DFT results

[r2SCAN+rVV10] Cl-covered Si(001)-2×1, strained by −3.0% in its plane, reaction GeH4(g) + Cl* → H* + GeH3Cl(g) (exchange with a surface group; the two bonds swap partners) at a surface Si atom, 2.22 nm² cell: r(H-Si), bond formed, in the product geometry = 1.49 Å